When the etch step (*Si)SiF3 + H2O(g) → *SiH + SiF3(OH)(g) (H2O breaking the last Si-Si back bond; once the site has reacted with 2 HF) on mono-H-terminated Si(111), one H per top-layer Si (A = 1.15 nm² per surface cell) is calculated with transition-state theory on HSE06-D3(BJ)//r2SCAN+rVV10 (remark: r2SCAN+rVV10 missed its lab check on barriers; a lower path may exist), the log10 of the rate of crossing the barrier in s⁻¹ (from the gas at 1 Torr, per free site, 25 °C) is -20.9, the log10 of the rate of crossing the barrier in s⁻¹ (from the gas at 1 Torr, per free site, 250 °C) is -10.9, the log10 of the rate of crossing the barrier in s⁻¹ (from the gas at 1 Torr, per free site, 600 °C) is -5.5, the log10 of the rate constant of crossing the barrier in s⁻¹ (from the adsorbed state, 25 °C) is -14.4 and the log10 of the rate constant of crossing the barrier in s⁻¹ (from the adsorbed state, 250 °C) is -3.6.

When the reaction O-H* + NbF5 → O-NbF4* + HF (first ligand exchange) on α-cristobalite SiO2(101) with 4.9 single silanols per nm² (1.63 nm² cell) is calculated with transition-state theory on HSE06-D3(BJ)//r2SCAN+rVV10 with a CCSD(T) cluster correction (remark: r2SCAN+rVV10 missed its lab check on barriers; the products lie above the transition state), the log10 of the rate of crossing the barrier in s⁻¹ (from the gas at 1 Torr, per free site, 400 °C) is 4.3, the log10 of the rate constant of crossing the barrier in s⁻¹ (from the adsorbed state, 100 °C) is 2.9, the log10 of the rate constant of crossing the barrier in s⁻¹ (from the adsorbed state, 200 °C) is 4.8, the log10 of the rate constant of crossing the barrier in s⁻¹ (from the adsorbed state, 300 °C) is 6.1 and the log10 of the rate constant of crossing the barrier in s⁻¹ (from the adsorbed state, 400 °C) is 6.9.

We ran transition-state theory on HSE06-D3(BJ)//r2SCAN+rVV10 with a ωB97M-V cluster correction on the etch step (*Ge)2GeCl2 + HCl(g) → (*Ge)GeCl3 + *GeH (HCl breaking the Ge-Ge back bond; once the site has reacted with 1 Cl2) on Si0.5Ge0.5(100)-(2×1), with one Cl on each dimer atom (at a site where one Ge atom starts bonded to Cl at 2.14, Cl at 2.25, Ge at 2.43, Ge at 2.53 Å, 1.22 nm² cell) (remark: r2SCAN+rVV10 missed its lab check on barriers; includes the strain of a crowded layer; one random arrangement of the alloy) and found that its log10 of the rate of crossing the barrier in s⁻¹ (from the gas at 1 Torr, per free site, 25 °C) is -16.4, its log10 of the rate of crossing the barrier in s⁻¹ (from the gas at 1 Torr, per free site, 250 °C) is -7.9, its log10 of the rate of crossing the barrier in s⁻¹ (from the gas at 1 Torr, per free site, 600 °C) is -3.2, its log10 of the rate constant of crossing the barrier in s⁻¹ (from the adsorbed state, 25 °C) is -11.3, its log10 of the rate constant of crossing the barrier in s⁻¹ (from the adsorbed state, 250 °C) is -1.2 and its log10 of the rate constant of crossing the barrier in s⁻¹ (from the adsorbed state, 600 °C) is 4.2.